Simulation summary

monoclinic Au2P3 (space group C2/m, no. 12) / r2SCAN / mean distance from P to its 3 nearest neighbours 2.244 Å